First-principles data

ordered W0.5Mo0.5O3 in Pmn2_1, 2D sheet, 1 layer
functional: HSE06@PBE
theoretical band gap: 2.8 eV